First-principles data

When Ni on the In site (Ni<sub>In</sub>) in bixbyite In<sub>2</sub>O<sub>3</sub> (In(S<sub>6</sub>) site, -1 charge state, 2 unpaired electrons) is calculated with DFT-r2SCAN, the Ni–O distance to the 6 nearest O neighbors is 2.14 Å and the Ni–O stretching force constant for the 6 nearest O neighbors is 1.0 eV/Å².